First-principles data

With r²SCAN-D4/SMD//B3LYP-D4, we obtain for the aqueous cleavage of the Si-N bond of Si(NH2)2-NH in the ring Si(NH2)2NH(SiH2NH)2 (a cluster model of silicon nitride) by HF2⁻ (3 further explicit waters, etchant at 1 mol/L, associative path) (remark: this method missed its lab check) a Gibbs energy of the reactant complex relative to the separated reactants (25 °C) of 11.6 kJ/mol, a Gibbs energy of the first transition state relative to the separated reactants (Si-F forms, 25 °C) of 27.4 kJ/mol, a Gibbs energy of the first intermediate relative to the separated reactants (adduct, 25 °C) of -1.9 kJ/mol, a Gibbs energy of the second intermediate relative to the separated reactants (adduct, 25 °C) of 33.5 kJ/mol, a Gibbs energy of the third intermediate relative to the separated reactants (adduct, 25 °C) of 7.5 kJ/mol and a Gibbs energy of the fourth transition state relative to the separated reactants (Si-N breaks, 25 °C) of 13.8 kJ/mol.
With PBE0-D3(BJ)/SMD//B3LYP-D4, we obtain for aqueous-phase hydrolytic Si–Br bond scission facilitated by HF in the SiH(SiH₃)₂–Br cluster representing a halogen-etched Si surface (3 further explicit waters, etchant at 1 mol/L, associative path) (remark: this method missed its lab check) a Gibbs energy of the reactant complex relative to the separated reactants (25 °C) of 31.8 kJ/mol, a Gibbs energy of the intermediate relative to the separated reactants (adduct, 25 °C) of 24.2 kJ/mol, a Gibbs energy of the second transition state relative to the separated reactants (Si-Br breaks and 2 H transfers, 25 °C) of 23.4 kJ/mol and a Gibbs energy of the product complex relative to the separated reactants (25 °C) of 4.2 kJ/mol.
With ωB97M-V/C-PCM//B3LYP-D4, we obtain for the aqueous oxidation of the Si-Si bond of Si(GeH3)2(OH)-SiH3 (a cluster model of SiGe) by peracetic acid (3 further explicit waters, etchant at 1 mol/L, multistep oxidation) (remark: this method missed its lab check) a Gibbs energy of the reactant complex relative to the separated reactants (25 °C) of 24.5 kJ/mol, a Gibbs energy of the first transition state relative to the separated reactants (Si-O forms and 2 H transfers, 25 °C) of 88.2 kJ/mol, a Gibbs energy of the intermediate relative to the separated reactants (adduct, 25 °C) of 86.0 kJ/mol, a Gibbs energy of the second transition state relative to the separated reactants (Si-O forms, Si-Si breaks and O-O breaks, 25 °C) of 102.3 kJ/mol and a Gibbs energy of the product complex relative to the separated reactants (25 °C) of -505.2 kJ/mol.
Calculations on the hydrolytic scission of the Si–N linkage of Si(OH)₃-NH₂, a molecular model of silicon nitride, facilitated by F⁻ in aqueous medium (3 further explicit waters, etchant at 1 mol/L, associative path) with r²SCAN-D4/SMD//B3LYP-D4 (remark: this method missed its lab check) yield a Gibbs energy of the reactant complex relative to the separated reactants (25 °C) of 1.0 kJ/mol, a Gibbs energy of the first transition state relative to the separated reactants (Si-O forms, 25 °C) of 43.2 kJ/mol, a Gibbs energy of the intermediate relative to the separated reactants (adduct, 25 °C) of 37.7 kJ/mol, a Gibbs energy of the second transition state relative to the separated reactants (Si-N breaks and H transfer, 25 °C) of 49.2 kJ/mol and a Gibbs energy of the product complex relative to the separated reactants (25 °C) of -50.1 kJ/mol.